DFT results

S at the (210)[001] Σ5 STGB of bcc W, substituted for W, areal solute concentration 1.11 atoms/nm² | LAK + Landauer transport (remark: the same calculation in r2SCAN missed its lab check on pure metals' clean boundaries; may not be converged) | impurity-induced excess boundary resistance (resistance × area): 0.060 fΩ m² | RA product: 1.65 fΩ m² | mean electron reflection probability: 55.2 % | ballistic Landauer conductance per unit area: 0.3348 ×10¹⁵ S/m²
CH3C(CH3)NH adsorbed on Al-terminated NiAl(100) | rev-vdW-DF2 (remark: this method missed its lab check on binding energies) | adsorption free energy in the harmonic approximation at 200 °C and 10 Pa: -1.08 eV | adsorption free energy in the harmonic approximation at 300 °C and 10 Pa: -0.78 eV | adsorption free energy in the harmonic approximation at 400 °C and 10 Pa: -0.49 eV
3C-GaP, zirconium substituting for gallium, net magnetization 0 μB (q = +1), 1 μB (q = 0) | r2SCAN + one-dimensional multiphonon theory with HSE06 coupling (remark: from an extrapolated curve; other routes probably dominate; such values missed their lab check badly, and real capture can be far faster) | direct multiphonon-emission cross section for conduction-band electron capture at 300 K, q = +1: 1.9e-24 cm²
ZB InAs, interstitial fluorine, q = -1 | PBEsol (partly with r2SCAN force constants) + T-matrix (remark: not checked against measurements; the defect's scattering is probably a little low; a charged defect's resonance can depend on the cell's size; the host's gap nearly or wholly closes in this functional) | lowest resonance frequency of phonon scattering from scattering phase shifts, sharp and broad resonances alike: 1.4 THz